First-principles data

Compound & Space group & Functional & Result \\
\hline
FrLuTe4 & P4/nbm & r2SCAN+rVV10 & mean Bader charge on francium atoms 0.78 e; mean Bader charge on lutetium atoms 1.78 e; mean Bader charge on tellurium atoms -0.64 e \\
Cs3SbO3 & P213 & r2SCAN+rVV10 & mean Bader charge on cesium atoms 0.81 e; mean Bader charge on antimony atoms 1.61 e; mean Bader charge on oxygen atoms -1.35 e \\
orthorhombic CrVO4 & Cmcm & r2SCAN+U & mean Bader charge on chromium atoms 1.94 e; mean Bader charge on vanadium atoms 2.29 e; mean Bader charge on oxygen atoms -1.06 e \\
CuY2RbS4 & Cmcm, no. 63 & r²SCAN & mean Bader charge on rubidium atoms 0.81 e; mean Bader charge on yttrium atoms 2.02 e; mean Bader charge on copper atoms 0.45 e; mean Bader charge on sulfur atoms -1.33 e \\
AgNi3CaB & P6/mmm, no. 191 & r²SCAN & mean Bader charge on calcium atoms 1.37 e; mean Bader charge on nickel atoms -0.22 e; mean Bader charge on silver atoms -0.42 e; mean Bader charge on boron atoms -0.29 e \\
La6CoPtAu2 & P21/c & r²SCAN & mean Bader charge on lanthanum atoms 1.21 e; mean Bader charge on cobalt atoms -1.66 e; mean Bader charge on platinum atoms -1.86 e; mean Bader charge on gold atoms -1.87 e \\
SnFrP & P6_3mc, no. 186 & r2SCAN+rVV10 & mean Bader charge on francium atoms 0.69 e; mean Bader charge on tin atoms 0.40 e; mean Bader charge on phosphorus atoms -1.09 e \\
In4NiCa & Pmma, no. 51 & r²SCAN & mean Bader charge on calcium atoms 1.36 e; mean Bader charge on nickel atoms -0.63 e; mean Bader charge on indium atoms -0.18 e \\
NiDyGe & Pnma, no. 62 & r²SCAN & mean Bader charge on dysprosium atoms 1.55 e; mean Bader charge on nickel atoms -0.65 e; mean Bader charge on germanium atoms -0.90 e \\
Ac3Al4Sn2 & C2/m & r²SCAN & mean Bader charge on actinium atoms 1.50 e; mean Bader charge on aluminum atoms -0.10 e; mean Bader charge on tin atoms -2.05 e \\
Bi3ScBa3 & Cmce, no. 64 & r2SCAN+rVV10 & mean Bader charge on barium atoms 1.30 e; mean Bader charge on scandium atoms 1.44 e; mean Bader charge on bismuth atoms -1.78 e \\
AuFeO3 & C2/m, no. 12 & r2SCAN+U & mean Bader charge on iron atoms 1.89 e; mean Bader charge on gold atoms 1.21 e; mean Bader charge on oxygen atoms -1.03 e \\
Fe2TaSi & Cmcm & r²SCAN & mean Bader charge on iron atoms -0.29 e; mean Bader charge on tantalum atoms 1.14 e; mean Bader charge on silicon atoms -0.56 e \\
Ti9In2Ga & P4/mmm & r²SCAN & mean Bader charge on titanium atoms 0.58 e; mean Bader charge on indium atoms -1.73 e; mean Bader charge on gallium atoms -1.77 e \\
Pt2GaBi & P21/m & r²SCAN & mean Bader charge on platinum atoms -0.74 e; mean Bader charge on gallium atoms 0.82 e; mean Bader charge on bismuth atoms 0.67 e \\
MoBiAgO5 & C2/c, no. 15 & r²SCAN & mean Bader charge on silver atoms 0.64 e; mean Bader charge on bismuth atoms 2.08 e; mean Bader charge on molybdenum atoms 2.70 e; mean Bader charge on oxygen atoms -1.08 e \\
CuLaCaGe & F-43m, no. 216 & r²SCAN & mean Bader charge on calcium atoms 1.34 e; mean Bader charge on lanthanum atoms 1.34 e; mean Bader charge on copper atoms -0.96 e; mean Bader charge on germanium atoms -1.72 e \\
Ca3Ir2Ga3 & Pnma & r²SCAN & mean Bader charge on calcium atoms 1.37 e; mean Bader charge on iridium atoms -1.78 e; mean Bader charge on gallium atoms -0.19 e \\
CaCo2P2O8 & C2/c, no. 15 & r2SCAN+U & mean Bader charge on calcium atoms 1.67 e; mean Bader charge on cobalt atoms 1.46 e; mean Bader charge on phosphorus atoms 3.88 e; mean Bader charge on oxygen atoms -1.54 e \\
Sn2Cu5S7 & Cc, no. 9 & r²SCAN & mean Bader charge on copper atoms 0.57 e; mean Bader charge on tin atoms 1.50 e; mean Bader charge on sulfur atoms -0.84 e \\
AuUSi & P-6m2, no. 187 & r²SCAN & mean Bader charge on uranium atoms 1.66 e; mean Bader charge on gold atoms -1.45 e; mean Bader charge on silicon atoms -0.20 e \\
PdYSi & Imm2, no. 44 & r²SCAN & mean Bader charge on yttrium atoms 1.73 e; mean Bader charge on palladium atoms -1.17 e; mean Bader charge on silicon atoms -0.56 e \\
AlFe & Imma, no. 74 & r²SCAN & mean Bader charge on iron atoms -1.20 e; mean Bader charge on aluminum atoms 1.20 e \\
C8H8Cl2CuN4O8 & C2/c, no. 15 & r2SCAN+rVV10 & mean Bader charge on copper atoms 1.17 e; mean Bader charge on carbon atoms 0.57 e; mean Bader charge on oxygen atoms -1.06 e; mean Bader charge on nitrogen atoms -1.31 e; mean Bader charge on hydrogen atoms 0.17 e; mean Bader charge on chlorine atoms 3.33 e \\
ZnRuFeTa & F-43m, no. 216 & r²SCAN & mean Bader charge on tantalum atoms 1.10 e; mean Bader charge on iron atoms -0.15 e; mean Bader charge on ruthenium atoms -1.06 e; mean Bader charge on zinc atoms 0.10 e \\
Y3Ru2Ge3 & Cmcm & r²SCAN & mean Bader charge on yttrium atoms 1.64 e; mean Bader charge on ruthenium atoms -1.06 e; mean Bader charge on germanium atoms -0.93 e \\
USbSe & P4/nmm, no. 129 & r2SCAN+rVV10 & mean Bader charge on uranium atoms 1.71 e; mean Bader charge on antimony atoms -0.50 e; mean Bader charge on selenium atoms -1.21 e \\
H6TeO6 & P21/c & r2SCAN+rVV10 & mean Bader charge on hydrogen atoms 0.66 e; mean Bader charge on tellurium atoms 3.52 e; mean Bader charge on oxygen atoms -1.24 e \\
Y2Al3Sn4 & Cmce & r²SCAN & mean Bader charge on yttrium atoms 1.59 e; mean Bader charge on aluminum atoms 0.85 e; mean Bader charge on tin atoms -1.43 e \\
Cr3MgAc4O12 & P-1, no. 2 & r2SCAN+U & mean Bader charge on magnesium atoms 1.75 e; mean Bader charge on chromium atoms 1.92 e; mean Bader charge on actinium atoms 2.27 e; mean Bader charge on oxygen atoms -1.38 e \\
Ga8Zn2Pt & C2/m, no. 12 & r²SCAN & mean Bader charge on platinum atoms -1.21 e; mean Bader charge on zinc atoms 0.26 e; mean Bader charge on gallium atoms 0.09 e \\
AuCeGe & P6_3mc, no. 186 & r²SCAN & mean Bader charge on cerium atoms 1.62 e; mean Bader charge on gold atoms -1.06 e; mean Bader charge on germanium atoms -0.57 e \\